Simulation summary

WMoSTe3 [P3m1, No. 156], neutral Mo-on-W antisite defect, supercell size: 24 atoms, reference: pure elements
functional: rev-vdW-DF2
defect formation energy: -0.47 eV

SnSiTe, Si-site Ge in a sheet, 25% Ge doping
functional: DFT-PBEsol
E_vac − EF: 4.85 eV